Within r2SCAN meta-GGA, Ca2Pb3O8 in C2/m is found to have an electron effective mass of 0.36 m_e.

Within r2SCAN+SOC, MgZn₃Te₄ in P4̄3m, no. 215 is found to have an electron effective mass of 0.13 m_e.

BaSrZr2As4O16 in C2/m (+1.2% shear strain between [010] and [001]) was studied in r2SCAN meta-GGA (remark: doubtful: the differences between the cells may be largely numerical noise or rounding), where its electron effective mass equals 0.98 m_e.

Within HSE06 hybrid DFT, Rb₂LiPF₆ in Fm3̄m, no. 225 (remark: doubtful) is found to have an electron effective mass of 1.41 m_e.

LiIBr₂ in R3̄m, no. 166 was studied in DFT (PBEsol), where its electron effective mass equals 0.33 m_e.

Cu₂TiS₃ in Cc, no. 9 (on the lattice of Cu2SnS3) was studied in DFT (PBEsol) (remark: doubtful), where its electron effective mass equals 1.10 m_e.

Within WC, Ca₂ScAgS₄ in P2/m, no. 10 (remark: doubtful) is found to have an electron effective mass of 0.53 m_e.

bismuth disulfide in C2/m, no. 12 (at 2 GPa) was studied in DFT (PBEsol), where its electron effective mass equals 0.31 m_e.